First-principles data

Zn2SnGeO6 (R3), -3% biaxial strain in the (0001) plane by HSE06@PBE -> theoretical smallest direct gap 3.073 eV